Calculated properties

surface obtained by adding 5.1 HCl units per nm² to clean Si(100) with p(2×2) dimer buckling, recoil ejection of Cl from the surface, outermost Cl atom with 1 Cl-Si bond to the surface, recoil along the outward surface normal, 1.18 nm² cell, 0 K by r2SCAN (remark: this method missed its lab check on differences between elements' cohesive energies) → unrelaxed binding energy of Cl (cost of removal as a neutral atom, all atoms fixed) 4.19 eV